Computed values

zinc-blende AlP, Sb_Al center
functional: DD-RSH-CAM
distance from the Sb atom to its nearest neighbour, P (charge +2): 2.48 Å
displacement of the Sb atom from the lattice site (charge +2): 0.04 Å
distance from the Sb atom to its nearest neighbour, P (charge +1): 2.54 Å
displacement of the Sb atom from the lattice site (charge +1): 0.09 Å
distance from the Sb atom to its nearest neighbour, P (charge 0): 2.56 Å
displacement of the Sb atom from the lattice site (charge 0): 0.50 Å